First-principles data

Formula  Case  Method  Remark  Result
amorphous HfO2 bearing 6.7 fluorine atoms per square nanometer  reaction [C2H6N]* + MoCl5 → Cl* + [C2H6N]MoCl4 at a full inhibitor layer of (dimethylamino)trimethylsilane (bound by SiMe3(NMe2) + F* → C2H6N* + SiC3H9F; 2.5 per nm²), in-plane cell area 1.19 nm², pressure of the gas 10 Pa  transition-state theory on HSE06-D3(BJ)//r2SCAN+rVV10  not checked against measurements; an unconfirmed saddle; in the adsorbed product the ligand only bridges to the surface; one patch of a glass that a learned potential made; other bonds change too; the slab has a lower form; with estimated vibrations  log10 of the net rate per site in s⁻¹, ignoring competing reactions (250 °C) 4.1; log10 of the net rate per site in s⁻¹, ignoring competing reactions (400 °C) 3.5; log10 of the net rate per site in s⁻¹, ignoring competing reactions (550 °C) 2.7
bare WC(0001) with W termination  reaction Hf(NEtMe)4 → Hf(NEtMe)3* + NEtMe* (Hf(NEtMe)4 = tetrakis(ethylmethylamido)hafnium), in-plane cell area 0.88 nm², pressure of the gas 10 Pa  transition-state theory on r2SCAN+rVV10  this method missed its lab check on sticking probabilities; a lower, reacted state exists; crowded by its periodic images; with estimated vibrations  log10 of the prefactor of the reaction from the adsorbed state in s⁻¹ (250 °C) 12.4; log10 of the rate constant of the reaction from the adsorbed state in s⁻¹ (250 °C) 4.6
bare (0001) face of ruthenium  reaction [C5H8N]* + Hf(NMe2)4 → NMe2* + [C5H8N]Hf(NMe2)3* (Hf(NMe2)4 = tetrakis(dimethylamido)hafnium) at a full inhibitor layer of pentanenitrile (bound by BuCN → C5H8N* + ½ H2; 2.5 per nm²), supercell area of 1.57 nm²  rev-vdW-DF2//r2SCAN+rVV10  not checked against measurements; a structure isn't fully relaxed; from a constrained structure, not a true saddle  transition-state energy (relative to the separated reactants) 1.56 eV; activation barrier (from the adsorbed state) 2.24 eV
methyl-terminated amorphous SiO2 with residual OH (2.8 Si-CH3 and 1.4 OH per nm²), a model of SiOCH  reaction C2H3O2* + N2H4 → AcOH + NHNH2* at a full inhibitor layer of acetic acid (bound by AcOH + OH* → C2H3O2* + H2O; 0.7 per nm²), supercell area of 1.45 nm²  r2SCAN+rVV10  one patch of a glass that a learned potential made; the slab may have a lower form  length of the new N-Si bond in the product 1.68 Å
bare TiN(100)  reaction [C2H6N]* + RuCpEt(CO)2 → [C2H6N]Ru(C5H5)Et(CO)* + CO (RuCpEt(CO)2 = dicarbonyl(cyclopentadienyl)(ethyl)ruthenium) at a full inhibitor layer of bis(dimethylamino)dimethylsilane (bound by SiMe2(NMe2)2 → SiC4H12N* + C2H6N*; 1.1 per nm²), less one molecule per cell,, 1.78 nm² cell  r2SCAN+rVV10  not checked against measurements  reaction energy (from the separated reactants to the adsorbed products) 1.07 eV; reaction energy (from the separated reactants to the separated products) 0.98 eV
a-TiO2 with chemisorbed Mo(NMe2)3 (OH: 4.1 nm⁻², bound through O, formed from Mo(NMe2)4 + O-H* with HNMe2 released)  H2 adsorbed, supercell area of 1.46 nm²  r2SCAN+rVV10  not checked against measurements; one patch of a glass that a learned potential made; the precursor's own reaction is doubtful  molecular adsorption energy (negative if bound) -0.05 eV
disordered RuO2 on Ru(0001) with an OH density of 3.8 nm⁻² (ruthenium native-oxide model)  reaction [C4H11O3P]* + Ru(tmm)(CO)3 → [C4H11O3P]Ru(tmm)(CO)2* + CO (Ru(tmm)(CO)3 = tricarbonyl(trimethylenemethane)ruthenium) at a full inhibitor layer of butylphosphonic acid (bound by BuPO3H2 + OH* → PC4H10O3* + H2O; 3.8 per nm²), less one molecule per cell,, supercell area of 1.57 nm²  r2SCAN+rVV10  an unconfirmed saddle; one patch of a glass that a learned potential made; the reference layer relaxed to a lower form  Bader charge of the reacting O atom at the transition state -1.48 e; Bader charge of the reacting Ru atom at the transition state 1.00 e; Bader charge of the reacting C atom at the transition state 1.17 e
bare (111) face of copper  reaction CCTBA → Co2(CO)5(C6H10)* + CO* (CCTBA = dicobalt hexacarbonyl tert-butylacetylene) at a full inhibitor layer of aniline (bound by aniline → C6H6N* + ½ H2; 5.4 per nm²), in-plane cell area 1.48 nm², pressure of the gas 10 Pa  transition-state theory on r2SCAN+rVV10  not checked against measurements; a product has no bond to the surface, and might desorb; a structure isn't fully relaxed; a surface atom is drawn up, over an unknown barrier; from a constrained structure, not a true saddle; its electronic state is in doubt; with estimated vibrations  log10 of the reverse rate constant in s⁻¹ (250 °C) 12.3
pristine NiSi(010) in the Pnma setting, where b is the smallest lattice parameter  reaction [C4H9S]* + Hf(NMe2)4 → NMe2* + [C4H9S]Hf(NMe2)3 (Hf(NMe2)4 = tetrakis(dimethylamido)hafnium) at a full inhibitor layer of butanethiol (bound by BuSH → C4H9S* + H*; 4.4 per nm²), less one molecule per cell,, supercell area of 1.13 nm²  optB88-vdW//r2SCAN+rVV10  not checked against measurements; from a constrained structure, not a true saddle; the reference layer relaxed to a lower form; the slab has a lower form  transition-state energy (relative to the separated reactants) 1.32 eV
(0001) facet of wurtzite-type ZnO bearing 5.6 bridging hydroxyl (OH) groups per square nanometer  reaction [C4H9S]* + Hf(NMe2)4 → NMe2* + [C4H9S]Hf(NMe2)3 (Hf(NMe2)4 = tetrakis(dimethylamido)hafnium) at a full inhibitor layer of butanethiol (bound by BuSH + OH* → C4H9S* + H2O; 5.5 per nm²), in-plane cell area 1.44 nm², pressure of the gas 10 Pa  transition-state theory on rev-vdW-DF2//r2SCAN+rVV10  not checked against measurements; from a constrained structure, not a true saddle; the final products' energy is unknown; the polar slab has an unscreened field; with estimated vibrations  log10 of the net rate per site in s⁻¹, ignoring competing reactions (150 °C) -89.9; log10 of the net rate per site in s⁻¹, ignoring competing reactions (250 °C) -74.1; log10 of the net rate per site in s⁻¹, ignoring competing reactions (350 °C) -63.5
uncovered cubic TaN(100) in a distorted form  reaction Hf(NMe2)4 → C8H23HfN4* + H* (by C-H scission, on the surface's metal atoms; Hf(NMe2)4 = tetrakis(dimethylamido)hafnium) at a full inhibitor layer of ethanol (bound by EtOH → C2H5O* + ½ H2; 7.8 per nm²), less one molecule per cell,, supercell area of 1.54 nm²  optB88-vdW//r2SCAN+rVV10  not checked against measurements; a product has no bond to the surface, and might desorb; its electronic state is in doubt; the ideal slab's distortion is peculiar to this cell  reaction energy (from the separated reactants to the adsorbed products) 0.38 eV
Si(100)-(2×1), with one NH2 and one H on each dimer, and every NH2 on the same side of the row  tetrakis(dimethylamido)hafnium adsorbed on a full inhibitor layer of butanethiol (bound by BuSH + NH2* → C4H9S* + NH3; 3.4 per nm²), less one molecule per cell,, 1.18 nm² cell  rev-vdW-DF2//r2SCAN+rVV10  not checked against measurements  molecular adsorption energy (negative if bound) -0.76 eV